We ran SevenNet-0 (machine-learned potential) on cubic Hf$_{3}$VN (Pm$\bar{3}$m) (remark: without LO-TO splitting) and found that its highest phonon wavenumber at q = 0 (without LO–TO splitting) is 414 1/cm.
We ran PET-OMat-S (machine-learned potential) on hexagonal ScTiN (P$\bar{6}$m2) and found that its V/N is 14.1 Å^3/atom.
We ran SevenNet-0 (machine-learned potential) on orthorhombic Ca$_{2}$CdO$_{3}$ (Immm) and found that its E$_{form}$ is -2.36 eV/atom.
When orthorhombic Tl$_{2}$Na$_{2}$TiTe$_{4}$ (C222) (on the lattice of Cs2Na2TiTe4) is calculated with AM05, the computed E$_{g}$^dir is 1.345 eV.
When monoclinic CsRbH$_{2}$S$_{2}$ (Pm) (+1.5% biaxial strain in the (100) plane) is calculated with PBEsol, the V/N is 28.0 Å^3/atom.
When Ti3Au (P4/mmm) (+2% biaxial strain in the (001) plane) is calculated with PBEsol, the lowest optical phonon frequency at Γ (imaginary shown as negative) is 106.5 1/cm.
We ran PET-MAD-S 1.6 (machine-learned potential) on orthorhombic FrK$_{3}$Cl$_{4}$ (Cmmm) and found that its V/N is 35.2 Å^3/atom.
When rhombohedral MgHg$_{2}$Zn$_{2}$Te$_{5}$ (R3m) is calculated with LDA (remark: doubtful: the gap is so narrow that the bands may be crossed or inverted), the computed electronic band gap is 0.08 eV.
We ran LDA on tetragonal Rb$_{2}$Cd$_{2}$F$_{4}$BrCl (I4mm) and found that its V/N is 21.9 Å^3/atom.
We ran PBEsol on NaTaN2 (I-42d) and found that its effective mass of electrons is 0.72 m0.
We ran HSE06+D3(BJ) on monoclinic IrClBr$_{3}$ (Cc) and found that its magnetization M is 0.20 μB/atom.
We ran PBEsol on LiBaBi (P4/nmm) and found that its V/N is 31.4 Å^3/atom.